DFT results

HISS predicts that the (110) surface of Y3Ag8 (C2/m) (7.6 Å film) (remark: doubtful: the cells may differ in a second way, such as a distortion that only some of them made, so their differences needn't come from the stated change) has a density of states within about 0.2 eV of the Fermi level of 0.480 states/eV per atom.
DFT-LDA gives a (010) film of Bi2InSbTe6 (about 10 Å thick (on the ordered crystal's own axes)) a density of states within about 0.2 eV of the Fermi level of 0.591 states/eV per atom.
HSE12s predicts that a Fe$_{5}$Si(11$\bar{2}$0) slab (P$\bar{3}$m1) (slab thickness = 3.9 Å) has a density of states within about 0.2 eV of the Fermi level of 0.305 states/eV per atom, a spin polarisation near the Fermi level of -19.02 % and a largest spin moment on one atom of 3.220 μB.
HSE06 hybrid DFT gives the (100) surface of SrLa2Sn2 (P4/mbm) (13.5 Å film) a density of states within about 0.2 eV of the Fermi level of 0.454 states/eV per atom.
DFT (PBEsol) gives a (010) film of TiNb3Ga2 (about 13 Å thick (on the ordered crystal's own axes)) a density of states within about 0.2 eV of the Fermi level of 0.996 states/eV per atom.
MS-B86bl gives an AuNiPdTi(100) slab (I$\bar{4}$m2) (slab thickness = 7.7 Å) a density of states within about 0.2 eV of the Fermi level of 0.886 states/eV per atom.
r2SCAN meta-GGA gives the (010) surface of Ca3Cu4Si2 (C2/m) (8.0 Å film) a density of states within about 0.2 eV of the Fermi level of 0.569 states/eV per atom.
HSE06 hybrid DFT predicts that a Mo$_{2}$WGe$_{4}$Si$_{2}$(100) slab (Fmm2) (slab thickness = 9.2 Å) has a density of states within about 0.2 eV of the Fermi level of 0.420 states/eV per atom.
r2SCAN meta-GGA predicts that In$_{4}$Cu$_{2}$Sr$_{3}$ (C2/m) has a density of states within about 0.2 eV of the Fermi level of 0.472 states/eV per atom.
SCAN+rVV10 predicts that a Co$_{5}$V(100) slab (Cmmm) (slab thickness = 8.7 Å) (remark: doubtful) has a density of states within about 0.2 eV of the Fermi level of 0.703 states/eV per atom, a spin polarisation near the Fermi level of -37.99 % and a largest spin moment on one atom of 1.959 μB.
r2SCAN+SOC gives the (100) surface of BaInP (Pnma) (11.4 Å film) a density of states within about 0.2 eV of the Fermi level of 0.396 states/eV per atom.
DFT (PBEsol) gives ordered Mg$_{0.25}$Zn$_{0.75}$Rh (R$\bar{3}$m) a density of states within about 0.2 eV of the Fermi level of 0.739 states/eV per atom, a shear modulus (Hill average) of 76.17 GPa, a Young's modulus (Hill average) of 200.1 GPa, an elastic constant C11 of 301.2 GPa, an elastic constant C12 of 128.5 GPa and an elastic constant C13 of 105.1 GPa.
r2SCAN meta-GGA gives a ScYSb$_{2}$(010) slab (Pmmn) (slab thickness = 12.0 Å) a density of states within about 0.2 eV of the Fermi level of 0.096 states/eV per atom.
DFT (PBEsol) gives an IrBaO$_{5}$(001) slab (P$\bar{1}$) (slab thickness = 13.2 Å) a density of states within about 0.2 eV of the Fermi level of 0.733 states/eV per atom.
DFT (PBEsol) predicts that a slab cut parallel to the (010) plane of In$_{3}$Rh$_{2}$Ir (parent-cubic {110} orientation, thickness of about 13 Å, with replacement of the outermost indium by zinc) has a density of states within about 0.2 eV of the Fermi level of 0.456 states/eV per atom.
HSE06 hybrid DFT gives Zr3Pd2Al (P4/mmm) a density of states within about 0.2 eV of the Fermi level of 0.650 states/eV per atom.
HISS gives an InV$_{4}$C$_{2}$Sb(11$\bar{2}$0) slab (P$\bar{6}$m2) (slab thickness = 6.1 Å) a density of states within about 0.2 eV of the Fermi level of 0.364 states/eV per atom.
DFT (PBEsol) predicts that WPt2 (Cmcm) has a density of states within about 0.2 eV of the Fermi level of 0.421 states/eV per atom.
HSEsol predicts that a Nb$_{2}$ZrC$_{2}$(100) slab (Immm) (slab thickness = 9.7 Å) has a density of states within about 0.2 eV of the Fermi level of 0.308 states/eV per atom.
HSE12s predicts that an Al$_{12}$Ni(001) slab (Im$\bar{3}$) (slab thickness = 3.7 Å) has a density of states within about 0.2 eV of the Fermi level of 0.296 states/eV per atom.
r2SCAN meta-GGA gives an orthorhombic CoSe$_{2}$(010) slab (Pnnm) (slab thickness = 11.4 Å) a density of states within about 0.2 eV of the Fermi level of 0.384 states/eV per atom.
r2SCAN+SOC predicts that BiAuCa (F$\bar{4}$3m) has a density of states within about 0.2 eV of the Fermi level of 0.102 states/eV per atom.
DFT-LDA gives AlZrMg (P$\bar{6}$2m) a density of states within about 0.2 eV of the Fermi level of 0.551 states/eV per atom.
r2SCAN meta-GGA gives BaAuGe2 (Cmcm) a density of states within about 0.2 eV of the Fermi level of 0.394 states/eV per atom.